Calculated properties

According to r²SCAN+rVV10, SnCa2S4 (Cmmm, orthorhombic) has an electron mass parallel to the c-axis of 0.25 m_0, a conduction-band effective mass along b of 0.38 m_0 and an electron effective mass along the a axis of 0.43 m_0.
According to r²SCAN+rVV10, Ba3Te2S (Immm) has a conduction-band effective mass along b of 0.35 m_0, an electron effective mass along the a axis of 0.46 m_0 and an electron mass parallel to the c-axis of 0.53 m_0.
According to r²SCAN+rVV10, C11H16O5 (P-1, triclinic) has an electron m* at 2° relative to [111] of 5.2 m_0 and an electron m* at 18° relative to [1−1−1] of 33 m_0.
According to r²SCAN+rVV10, Ca6Sb3P (P21/c) has a conduction-band effective mass along b of 0.89 m_0, an effective electron mass at 2° to the a direction of 0.97 m_0 and a me* at 2° from the ab-plane normal of 1.1 m_0.
At the r²SCAN+U+rVV10 level, NiTeO4 (P2/m, monoclinic) shows a conduction-band effective mass along b of 0.39 m_0, an electron m* at 16° relative to [10−1] of 0.52 m_0 and an electron m* at 9° relative to [101] of 0.63 m_0.
At the r²SCAN+U level, WTaCa2O6 (P21/m, monoclinic) shows a conduction-band effective mass along b of 1.2 m_0, an effective mass of electrons at an angle of 13° to the crystallographic c axis of 4.7 m_0 and a me* at 13° from the (100) plane normal of 24 m_0.
According to r²SCAN, TaScLa2O7 (Imma, orthorhombic) has a conduction-band effective mass along b of 0.96 m_0, an electron mass parallel to the c-axis of 2.0 m_0 and an electron effective mass along the a axis of 3.3 m_0.
According to r²SCAN+U+rVV10, MnK3Cs3Cl8 (R-3m, rhombohedral) has an electron effective mass in the ab plane of 0.51 m_0 and an electron mass parallel to the c-axis of 0.55 m_0.
At the r²SCAN+rVV10 level, C3H6Cl4CuN2O (P21/c, monoclinic) shows an effective mass of electrons at an angle of 4° to the crystallographic c axis of 31 m_0.
According to r²SCAN+rVV10, Sn5BaTe6 (C2/m, monoclinic) has an electron m* at 3° relative to [10−1] of 0.084 m_0, an electron m* at 3° relative to [101] of 0.34 m_0 and a conduction-band effective mass along b of 0.37 m_0.
At the r²SCAN level, NpCoRbN3 (P-1, triclinic) shows an electron effective mass along the a axis of 0.46 m_0, an electron m* at 3° relative to [01−1] of 3.0 m_0 and an electron m* at 5° relative to [011] of 38 m_0.
According to r²SCAN, Bi2CaO6 (P-31m, trigonal) has an electron effective mass in the ab plane of 0.37 m_0 and an electron mass parallel to the c-axis of 0.47 m_0.
According to r²SCAN+U+rVV10, CrMg3Br8 (C2/m, monoclinic) has a me* at 15° from the (100) plane normal of 2.6 m_0, a conduction-band effective mass along b of 4.9 m_0 and an effective mass of electrons at an angle of 15° to the crystallographic c axis of 5.5 m_0.
At the r²SCAN+U level, VY2CaO6 (P1, triclinic) shows a me* at 20° from the ab-plane normal of 8.2 m_0, an electron m* at 10° relative to [110] of 24 m_0 and an electron m* at 21° relative to [1−10] of 39 m_0.
According to r²SCAN, Ti4BiS8 (C2, monoclinic) has a conduction-band effective mass along b of 0.51 m_0, an effective electron mass at 8° to the a direction of 8.1 m_0 and a me* at 8° from the ab-plane normal of 28 m_0.
According to r²SCAN, PbAg2K2F6 (C2/m, monoclinic) has an effective electron mass at 4° to the a direction of 0.87 m_0, a conduction-band effective mass along b of 1.1 m_0 and a me* at 4° from the ab-plane normal of 1.2 m_0.
According to r²SCAN+U, MoSc2K3O6 (C2/m, monoclinic) has an electron effective mass along the a axis of 0.99 m_0, a conduction-band effective mass along b of 1.0 m_0 and an effective mass of electrons along the ab-plane normal of 17 m_0.
At the r²SCAN+rVV10 level, Cs3La3ZrSe8 (R-3m) shows an electron effective mass in the ab plane of 0.60 m_0 and an electron mass parallel to the c-axis of 1.4 m_0.
According to r²SCAN, ScCuOSe (P2221, orthorhombic) has an electron mass parallel to the c-axis of 0.78 m_0, an electron effective mass along the a axis of 0.95 m_0 and a conduction-band effective mass along b of 2.4 m_0.
According to r²SCAN, RuYCaSrO6 (Pc, monoclinic) has an electron effective mass along the a axis of 4.0 m_0, a conduction-band effective mass along b of 4.1 m_0 and an effective mass of electrons along the ab-plane normal of 40 m_0.
At the r²SCAN level, PaSr2Rb3O6 (C2/m, monoclinic) shows an electron m* at 9° relative to [101] of 10 m_0, a conduction-band effective mass along b of 11 m_0 and an electron m* at 4° relative to [10−1] of 20 m_0.
According to r²SCAN+rVV10, SiCl3F (Pnma) has a conduction-band effective mass along b of 0.55 m_0, an electron mass parallel to the c-axis of 0.61 m_0 and an electron effective mass along the a axis of 0.72 m_0.
According to r²SCAN+rVV10, LaSe2I2 (P-1, triclinic) has a me* at 3° from b of 2.0 m_0 and an effective electron mass at 5° to the a direction of 20 m_0.
At the r²SCAN level, Ti4Ca4GeSi3O20 (P1, triclinic) shows a me* at 4° from b of 0.80 m_0, a me* at 4° from the (100) plane normal of 6.8 m_0 and an effective mass of electrons at an angle of 2° to the crystallographic c axis of 8.8 m_0.
At the r²SCAN level, LaRbCs2F6 (P21/c, monoclinic) shows a me* at 4° from the ab-plane normal of 0.50 m_0, a conduction-band effective mass along b of 0.51 m_0 and an effective electron mass at 4° to the a direction of 0.52 m_0.
According to r²SCAN, sodium pentafluorotellurate(IV) (Pnma, orthorhombic) has a conduction-band effective mass along b of 0.91 m_0, an electron mass parallel to the c-axis of 1.2 m_0 and an electron effective mass along the a axis of 1.3 m_0.
According to r²SCAN+rVV10, C3H3N3O2 (P21/c, monoclinic) has a conduction-band effective mass along b of 1.7 m_0, a me* at 8° from the (100) plane normal of 3.8 m_0 and an effective mass of electrons at an angle of 8° to the crystallographic c axis of 15 m_0.
At the r²SCAN+U level, Ga7Fe9O24 (P1, triclinic) shows an electron effective mass along the a axis of 4.1 m_0.
At the r²SCAN+rVV10 level, PtGeO4 (C2/m, monoclinic) shows an effective mass of electrons at an angle of 4° to the crystallographic c axis of 0.37 m_0, a conduction-band effective mass along b of 0.89 m_0 and a me* at 4° from the (100) plane normal of 2.2 m_0.
At the r²SCAN+rVV10 level, C8H15AlN4O8P2 (P-1, triclinic) shows an electron m* at 24° relative to [110] of 6.0 m_0, a me* at 21° from the ab-plane normal of 11 m_0 and an electron m* at 11° relative to [1−10] of 19 m_0.
At the r²SCAN+rVV10 level, AlCaRbS3 (Cmcm, orthorhombic) shows an electron effective mass along the a axis of 0.23 m_0, an electron mass parallel to the c-axis of 0.80 m_0 and a conduction-band effective mass along b of 2.3 m_0.
According to r²SCAN, perovskite calcium stannate has an electron effective mass along the a axis of 0.39 m_0, a conduction-band effective mass along b of 0.43 m_0 and an electron mass parallel to the c-axis of 0.45 m_0.